Calculated properties

reaction Ru(hfac)* → Ru* + hfac* on Ru(0001), hfac: hexafluoroacetylacetonate; optB88-vdW//rev-vdW-DF2 (remark: this method puts whole depositions too far uphill); reaction energy (each species adsorbed separately) -0.12 eV